| compound | space group | case | measured | functional | result |
|---|---|---|---|---|---|
| spinel MgRh2O4 | Fd-3m | temperature: 300 | - | r²SCAN | lattice thermal conductivity along c at 300 K by the Boltzmann equation in r2SCAN 55.74 W/(m K); ratio of the lattice thermal conductivity to the linear expansion at 300 K in r2SCAN 12.28 MW/m |
| Li3Ti4Pd2Pt2In3Sn | Cm | - | - | r²SCAN+rVV10 | shear modulus 62 GPa; Young's modulus 162 GPa |
| MgTaVCoIr2Sb3 | Cm | - | - | r²SCAN | volume 18.7 Å³/atom |
| GeRuO4 | Cmmm, orthorhombic | - | - | DFT-LDA | largest atomic moment 0.55 μB; magnetisation 0.00 T; size of the spin polarisation at Fermi level 0.00 %; lead of parallel spins over the best other order -13 meV per magnetic atom |
| WRe2Al | Fm-3m | - | - | r²SCAN | root-mean-square Fermi velocity 6.18 10⁵ m/s |
| HfTiC2 | R-3m | - | - | r²SCAN | bulk modulus 250 GPa |
| lithium uranium sulfide Li5US5 | C2/m, monoclinic | - | - | HSE06, on the structure from r²SCAN | electronic permittivity 4.88 |
| PtRh3Y3LaSbTe3(11-20) surface | P63mc, hexagonal | - | - | r²SCAN+rVV10 | surface energy 1.18 J/m2 |
| V2Nb3Al10Li5N20 | P21, monoclinic | - | - | r²SCAN, at 0 K, by one route | spontaneous polarisation 123.9 μC/cm² |
| 27R-SiC | R3m | - | SiC (cubic, beta, F-43m): formation enthalpy = -65.3 kJ/mol (298.15 K) | r²SCAN | formation energy -0.30 eV/atom |
| Rb2Mn3Te4 | Ibam | temperature: 300 | - | r²SCAN+rVV10 | share of the heat-carrying phonons' scattering that is by four-phonon collisions at 300 K by the Boltzmann equation in r2SCAN 15.0 %; free path beyond which half of the heat is carried at 300 K by the Boltzmann equation in r2SCAN 14.5 nm |
| alpha-alumina | - | - | band gap = 8.8 eV (α, direct) | HSE | calculated band gap 8.10 eV |